According to HSE12s, B20 CoSi (+1.2% strain applied along the [110] axis) has a volume per atom of 10.2 Å3/atom.

At the vdW-DF-cx level, C16 Zr2Ni (I4/mcm) shows a frequency of the lowest Γ-point optical mode (negative values denote imaginary frequencies) of 125.6 1/cm.

According to GGA-PBEsol, Zr3In3Al2 (P-62m) has a B0 of 98 GPa.

According to r²SCAN, Mg2CdZnO4 (P-4m2) (-1% strain applied along the [001] axis) has a ΔE vs. the undeformed cell of 0.188 meV/atom and a stress along the uniaxial loading direction (positive for tension) of -0.456 GPa.